Computed values

With r²SCAN+D3(BJ), we obtain for an atomically thin sheet of CaSb2O4 (C2/m, #12) (2-layer slab) an electron band mass of 0.71 m_0.
With rVV10, we obtain for TeO3 (C2/m, #12) an electron band mass of 0.40 m_0.